Computed values

The (010) surface of BaSnS2 (space group P21/c) (18.1 Å film) was studied in HSE06@PBE, where its electron affinity (EA) equals 1.78 eV. A (112̄0)-oriented surface of HgTe₂Zn (space group R3m, rhombohedral) (11.3 Å thick layer) was studied in PBEsol+U, where its electron affinity (EA) equals 4.33 eV. The (010) surface of wolframite InTaO4 (space group P2/c) (11.6 Å film) was studied in r2SCAN, where its electron affinity (EA) equals 3.57 eV. An isolated sheet of B₂CSe (space group R3m, rhombohedral) (1L nanosheet) was studied in LDA (remark: doubtful), where its electron affinity (EA) equals 4.04 eV. A (001)-oriented surface of tetrarooseveltite (AsBiO₄) (8.7 Å thick layer) was studied in HSE06, where its electron affinity (EA) equals 4.15 eV. A neutral tellurium vacancy defect in a sheet of CrGeTe₃ (supercell of 30 atoms) was studied in r2SCAN (remark: doubtful), where its electron affinity (EA) equals 5.23 eV. A sheet of BiBr3 (space group C2/m) (1 layer) was studied in LDA, where its electron affinity (EA) equals 4.22 eV. Within HSE06@PBE, a sheet of Bi2Te3 (space group R-3m) (2 layers) is found to have an electron affinity (EA) of 4.23 eV. Experiment gives Bi2Te3 (R-3m) an electron affinity of 5.2 eV. An isolated sheet of MoSeTe (space group R3m, rhombohedral) (3 ML) was studied in PBE+D3(BJ) (remark: doubtful), where its electron affinity (EA) equals 5.04 eV. Within HSE06, a (010)-oriented surface of Ge₂STe (space group Cm, monoclinic) (12.1 Å thick layer) is found to have an electron affinity (EA) of 3.93 eV. A sheet of BiSbSe3 (space group R3m) (3 layers) was studied in LDA, where its electron affinity (EA) equals 5.25 eV. Within PBE, the (11-20) surface of CaCN2 (space group R-3m) (7.4 Å film) is found to have an electron affinity (EA) of 1.68 eV. A (110)-oriented surface of InSb-I (13.8 Å thick layer) was studied in HSE06, where its electron affinity (EA) equals 3.70 eV. Experiment gives it an electron affinity of 4.59 eV (single crystal, (110) face, photoelectric threshold minus gap). A (110)-oriented surface of NNb (space group I4₁md, tetragonal) (5.1 Å thick layer) was studied in BLYP, where its electron affinity (EA) equals 2.21 eV. An isolated sheet of MoSTe₃W (space group Cm, monoclinic) (3 ML) was studied in HSE06@PBE (remark: doubtful), where its electron affinity (EA) equals 4.29 eV. Within LDA, the (001) surface of ZnSnO3 (space group C2/m) (5.8 Å film) is found to have an electron affinity (EA) of 5.92 eV. Within HSE06, a film with its surfaces parallel to the (112̄0) planes of GaSb (roughly 8 Å in thickness, outermost Sb sites occupied by P) is found to have an electron affinity (EA) of 3.68 eV. A (0001)-oriented surface of alpha-Ga₂O₃ (space group R3̄c, rhombohedral) (9.0 Å thick layer) was studied in PBE, where its electron affinity (EA) equals 3.94 eV. In experiments on Ga2O3 (C2/m), the electron affinity is 4 eV. Within LDA, a (010)-oriented surface of GeO₈SnTi₂ (space group Immm, orthorhombic) (9.8 Å thick layer) is found to have an electron affinity (EA) of 6.82 eV. Within PBE+D3, a (010)-oriented surface of MgO₂Zn (space group Cm, monoclinic) (8.2 Å thick layer) is found to have an electron affinity (EA) of 3.71 eV. Within r2SCAN, a (100)-oriented surface of As₂OSr₄ (space group I4/mmm, tetragonal) (4.9 Å thick layer) is found to have an electron affinity (EA) of 1.80 eV. Within PBE+D3, the (001) surface of pyrite-type SnO2 (space group Pa-3) (10.2 Å film) is found to have an electron affinity (EA) of 7.14 eV. As measured, SnO2 (P42/mnm) has an electron affinity of 4.8 eV. A (112̄0)-oriented surface of HgSe₂Zn (space group P3m1, trigonal) (4.1 Å thick layer) was studied in PBE, where its electron affinity (EA) equals 3.76 eV. A (100)-oriented surface of In₂N₅Sc₃ (space group C2/m, monoclinic) (18.4 Å thick layer) was studied in r2SCAN, where its electron affinity (EA) equals 5.16 eV. A (112̄0)-oriented surface of Cd₂SSe (space group P3m1, trigonal) (6.4 Å thick layer) was studied in PBEsol, where its electron affinity (EA) equals 4.05 eV. A film with its surfaces parallel to the (110) planes of LiN₃Si₂ (≈9-Å-thick layer with the outermost Li substituted by Ag, indices in the ordered crystal's lattice basis) was studied in WC, where its electron affinity (EA) equals 2.84 eV. A (110)-oriented surface of chalcopyrite-type GeP₂Zn (7.7 Å thick layer) was studied in PBE, where its electron affinity (EA) equals 4.62 eV. Experiment gives GeP2Zn (I-42d) an electron affinity of 3.5 eV. Within HSE06@PBE, a (112̄0)-oriented surface of Ga₃InP₄ (space group P3m1, trigonal) (7.9 Å thick layer) is found to have an electron affinity (EA) of 3.51 eV. Within PBE+D3(BJ), an isolated sheet of 4H-S₂Sn (4 ML) (remark: doubtful) is found to have an electron affinity (EA) of 5.33 eV. In experiments on S2Sn (P-3m1), the electron affinity is 4.16 eV (single crystal, 300 K, slight surface contamination, possible band bending, XPS and IPES). Within PBEsol, a (010)-oriented surface of BeCd₄Se₂Te₃ (space group Cm, monoclinic) (8.6 Å thick layer) is found to have an electron affinity (EA) of 3.92 eV. An isolated sheet of AlGaIn₂Se₆ (space group Cm, monoclinic) (1L nanosheet) was studied in PBE+D3(BJ), where its electron affinity (EA) equals 4.24 eV. An isolated sheet of ClF₅Zr₃ was studied in PBEsol (remark: doubtful), where its electron affinity (EA) equals 2.76 eV.